Crystal  System  Functional  Remark  Result
an α-In2Se3-type monolayer of Ga2Se3  at +4% biaxial strain, uniform polarization reversal at fixed lattice, starting with the fourfold metal below and sixfold above, s is the path length over all atoms  r2SCAN+rVV10  not checked against measurements  electrostatic potential difference Δφ at reaction coordinate s = 2.17 Å, vacuum above minus below -0.15 V; electrostatic potential difference Δφ at reaction coordinate s = 2.46 Å, vacuum above minus below 0.00 V
an α-In2Se3-type monolayer of Ga2S3  at -4% biaxial strain, uniform polarization reversal at fixed lattice, starting with the fourfold metal below and sixfold above, s is the path length over all atoms  r2SCAN+rVV10  not checked against measurements  electrostatic potential difference Δφ at reaction coordinate s = 2.17 Å, vacuum above minus below 0.00 V